DFT results

| Formula | Case | Functional | Remark | Attempt frequency at 300 °C [s⁻¹] |
|---|---|---|---|---|
| inward diffusion of F at the Si/Ti-terminated C54-TiSi2(131) surface | axes a < b < c, 1.4 F atoms/nm², from its most stable site up to 2.15 Å deep to that 2.15 to 4.3 Å deep | rev-vdW-DF2 | not checked against measurements; a host atom moved far off its site; metastable, as a structure with a displaced host atom lies lower; the saddle leads to a state with a displaced host atom | 4.7e+12 |